DFT results

| crystal | symmetry | method | largest component of the Pockels tensor [pm/V] | maximum n³r [pm/V] | maximum electro-optic figure of merit n³r/ε (ε along the field) [pm/V] |
|---|---|---|---|---|---|
| Zn3P2S8 | P-4n2 | r2SCAN meta-GGA | 3.83 | 45.6 | 5.48 |
| hexagonal Mo3 S8 W1 | P-6m2, #187 | r2SCAN and r2SCAN+rVV10 | 0.08 | 4.53 | 0.32 |
| tetragonal Cu1 Ga5 S8 | P-42m, #111 | r2SCAN meta-GGA | 2.53 | 38.8 | 4.04 |
| ZnInAlTe4 | I-4 | r2SCAN and r2SCAN+rVV10 | 5.43 | 124 | 11.6 |
| Ta9VO25 | I-4 | r2SCAN meta-GGA | 0.66 | 6.74 | 0.19 |
| monoclinic I1 O7 V1 Zn2 | Pc, #7 | r2SCAN meta-GGA | 5.71 | 47.4 | 3.21 |
| monoclinic zinc azide (Zn(N3)2) | C2, #5 | r2SCAN meta-GGA | 2.10 | 10.4 | 2.28 |
| hexagonal Mo1 S4 W1 | P-6m2, #187 | r2SCAN and r2SCAN+rVV10 | 0.18 | 9.13 | 0.66 |